Calculated properties

At the PBEsol on HSE06 geometries level, Lu on Hf's site next to Ti on Hf's site in monoclinic HfO2 (space group P21/c) (charge +1, spin 1, about C1 symmetry, nucleus: Hf with 7 O at 2.03 to 2.21 Å, 4.46 Å from the atom with the most spin) (remark: hardly checked against measurements for such a metal; the isotropic part lacks core polarization) shows an isotropic ¹⁷⁷Hf hyperfine coupling a of -6.42 MHz and an axial ¹⁷⁷Hf hyperfine coupling b (A∥ = a + 2b) of 0.46 MHz.